[r2SCAN+U] La2MnFeO6 (C2/m): V_zz at the La nucleus = -11.0 ×10²¹ V/m², η_Q(La) = 0.77, size of the La NMR quadrupolar coupling C_Q = 54.9 MHz, highest zero-field quadrupole resonance frequency of the La nuclei = 11.0 MHz, V_zz at the Mn nucleus = -3.26 ×10²¹ V/m², η_Q(Mn) = 0.37